Computed values

Ti2Fe7Al2Si [#71] / r²SCAN / bulk modulus K 186 GPa